Computed values

compound & system & theory & remark & result \\
\hline
interstitial H in a-InGaZnO4 cooled at a rate of 3 K ps⁻¹ & charge state +1, OH group bound to Ga (1.84 Å) and Zn (2.02 Å) through O, H···O distance to the next O 1.95 Å & r2SCAN & a learned potential made the glass; this method's wavenumbers just missed their lab check & harmonic O–H stretch wavenumber 3380 cm⁻¹; oxygen–hydrogen bond length 0.983 Å; QTAIM charge of H 0.63 e \\
an NbOI2-type monolayer of NbOBr2 & at -2% biaxial strain, relaxed from a polar start & r2SCAN & not checked against measurements; it has no polar well & valence band maximum with respect to the top-surface vacuum level -6.050 eV; E_CBM w.r.t. the vacuum above the top surface -4.970 eV \\